Simulation summary

monoclinic Ge3 Pd1 Tb3 (#12); r²SCAN; bulk modulus B: 94 GPa
Cu2HgSiSeS3 (Cm); r²SCAN; κph,a (300 K, r2SCAN BTE): 1.57 W/(m·K); lattice thermal cond. κ_latt ∥ b (T = 300 K, r2SCAN, Boltzmann eq.): 1.42 W/(m·K); κL,c(300 K) from DFT (r2SCAN) + phonon BTE: 1.13 W/(m·K); phonon mean free path at 50% cumulative lattice thermal conductivity at 300 K (BTE, r2SCAN): 42.6 nm; r2SCAN-BTE orientationally averaged lattice thermal conductivity at 300 K in the isotopically pure limit: 1.28 W/(m·K); 4ph scattering rate Γ_4ph normalised by the total rate for heat-carrying modes at 300 K (BTE with r2SCAN force constants): 25.6 %
YAl3N4 (Cm); r2SCANh; static dielectric constant: 10.1
tetragonal As4 Cd1 Si2 Zn1 (#82); r2SCAN+rVV10; κph,a (300 K, r2SCAN BTE): 11.87 W/(m·K); lattice thermal cond. κ_latt ∥ b (T = 300 K, r2SCAN, Boltzmann eq.): 11.87 W/(m·K); κL,c(300 K) from DFT (r2SCAN) + phonon BTE: 10.32 W/(m·K); phonon mean free path at 50% cumulative lattice thermal conductivity at 300 K (BTE, r2SCAN): 256.8 nm; r2SCAN-BTE orientationally averaged lattice thermal conductivity at 300 K in the isotopically pure limit: 11.63 W/(m·K); 4ph scattering rate Γ_4ph normalised by the total rate for heat-carrying modes at 300 K (BTE with r2SCAN force constants): 11.8 %
monoclinic Ba1 Cd1 Rh1 (#12); phonons alone in r2SCAN, at 300 K; electron MFP at 300 K from r²SCAN: 9.4 nm
orthorhombic C1 S2 Sc4 (#65); anisotropic Eliashberg theory in r2SCAN; anisotropic Eliashberg Tc (r2SCAN, with any spin-orbit correction): 0.0 K
rhombohedral F6 Fe1 Zr1 (#148); r²SCAN; G-modulus: 14 GPa; Young's modulus of elasticity: 27 GPa
monoclinic La2 O7 Sr1 W1 (#14), (1 0 0)-oriented surface; r²SCAN; E_vac − E_VBM: 3.97 eV